First-principles data

Within DFT (LDA), WCuO3 in Pm-3m is found to have a calculated band gap of 0.0 eV.
ordered Hf0.75Ti0.25O2 in Amm2 was studied in DFT-r2SCAN, where its calculated smallest direct gap equals 3.225 eV.